First-principles data

formula, space group, theory, result
TaRuZn2, Fm-3m, DFT-r2SCAN, average DOS within approximately ±0.2 eV of the Fermi level 0.400 states/eV per atom; average electron speed at the Fermi level 5.244 10⁵ m/s
Al₄Cu₂NiAg, "Pmmm, no. 47", DFT-PBE, average DOS within approximately ±0.2 eV of the Fermi level 0.226 states/eV per atom